First-principles data

atomic F on O-precovered Ir(111) (5.8 O/nm²) (slab area 1.03 × 10⁻¹⁴ cm² per cell) was studied in rev-vdW-DF2 (remark: this method missed its lab check on clean surfaces), where its adsorption energy, with more negative values meaning stronger binding equals -3.71 eV and its ΔΔE_ads vs. clean surface (positive = weaker binding) equals -0.07 eV.
Within rev-vdW-DF2, Rh(hfac)(CO)2 adsorbed on Rh(111) precovered with 10.2 Si per nm² (1.57 nm² cell, hfac: hexafluoroacetylacetonate) (remark: this method missed its lab check on clean surfaces; the surface itself rearranges) is found to have an adsorption energy, with more negative values meaning stronger binding of -2.98 eV.
Within RPBE//rev-vdW-DF2, H2 adsorbed on Ru(0001) with an F precoverage of 11.8 nm⁻² (slab area 1.02 × 10⁻¹⁴ cm² per cell) (remark: the same calculation in rev-vdW-DF2 missed its lab check on clean surfaces) is found to have an adsorption energy, with more negative values meaning stronger binding of 0.01 eV.
Within ωB97M-V//r²SCAN+rVV10, hexafluoroacetylacetone (enol) adsorbed on Ge(100)-(2×1), with one OH and one H on each dimer, and every OH on the same side of the row (coverage 0.78 per nm², intact) (remark: not checked against measurements; at best metastable, as a reacted form is lower in r2SCAN+rVV10) is found to have an Ead (negative values indicate attraction to the surface) of -0.69 eV.
HfCp(NMe2)3 on bare Mo(110) (non-dissociative adsorption, θ = 0.89 nm⁻²) was studied in r²SCAN+rVV10 (remark: this method missed its lab check; partly dissociated, with a bond stretched by over 18%), where its Ead (negative values indicate attraction to the surface) equals -4.03 eV.
Within RPBE//rev-vdW-DF2, SiHCl3 adsorbed on Co/Si-terminated CoSi(100) precovered with 1.9 (EtCp) per nm² (slab area 1.56 × 10⁻¹⁴ cm² per cell) (remark: the same calculation in rev-vdW-DF2 missed its lab check on clean surfaces; it may split as it lands) is found to have an adsorption energy, with more negative values meaning stronger binding of 0.39 eV.
Within r²SCAN+rVV10//rev-vdW-DF2, SiH3N(CH3)2 adsorbed on Ni/Si-terminated NiSi(111) precovered with 1.9 dmap per nm² (1.54 nm² cell, dmap: 1-dimethylamino-2-propoxide) (remark: the same calculation in rev-vdW-DF2 missed its lab check on clean surfaces; an adsorbed state may be short-lived; the layer has a lower arrangement that the search missed) is found to have an adsorption energy, with more negative values meaning stronger binding of -1.13 eV.
Within RPBE-D3//r²SCAN+rVV10, Cl2 on amorphous HfO2 bearing 6.7 nm⁻² F (non-dissociative adsorption, θ = 0.84 nm⁻²) (remark: not checked against measurements; one small patch, and a learned potential made the glass; the surface is metastable, as it has a lower form) is found to have an Ead (negative values indicate attraction to the surface) of -0.43 eV.